DFT results

r2SCAN meta-GGA predicts that PdAu (P-3m1) (3 + 3 superlattice) has a volume per atom of 16.4 Å^3/atom. DFT (PBEsol) predicts that LaAgPb (P6$_{3}$mc, #186) has a density of 9.495 g/cc, an avg. NN distance r$_{NN}$ of 2.988 angstrom, a unit-cell edge length a of 4.864 angstrom, a unit-cell edge length c of 7.750 angstrom and an average distance from La to its 14 nearest neighbors of 3.488 angstrom.